{"formula": "Ti4CN3", "sg": "#12", "case": "+1.6% uniaxial strain along [100]", "xc": "PET-OMat-S (machine-learned potential)", "E(ε) − E(0) [meV/atom]": 3.114, "tension-positive uniaxial stress [GPa]": 6.407}
{"formula": "Sc6GaN7", "sg": "#71", "case": "-1% biaxial strain in the (001) plane", "xc": "PBEsol", "E(ε) − E(0) [meV/atom]": 3.538, "average in-plane normal stress (+ tensile, − compressive) [GPa]": -4.994}